We ran r2SCAN+rVV10 on NaLi<sub>3</sub>Zn<sub>2</sub>Cl<sub>8</sub> in P1, #1 and found that its low-frequency dielectric constant is 4.4.
We ran r2SCAN+rVV10 on KAsTe2 in R-3m and found that its low-frequency dielectric constant is 70.2.
We ran r2SCAN on ZnBe3Te4 in P-43m and found that its low-frequency dielectric constant is 8.8.
We ran r2SCAN on Li<sub>4</sub>HfTe<sub>2</sub>I<sub>4</sub> in P2/m, #10 and found that its low-frequency dielectric constant is 29.4.